First-principles data

1. Sr2Au3Si (Pmm2), element: Si, hole: whole: r²SCAN, with a whole hole first inflection point of the Si K-edge with a full core hole 1838.5 eV, photon energy of the first Si K-edge NEXAFS peak (FCH) 1839.2 eV, cross-section σ at the first silicon K-edge NEXAFS peak with a full 1s hole 0.09 Mb, Si K-edge XANES main peak position with a full core hole 1845.1 eV
2. Zr7Pd3 (P4/mmm), (105) surface, slab: large: RPBE E_ads of CO (RPBE) -2.724 eV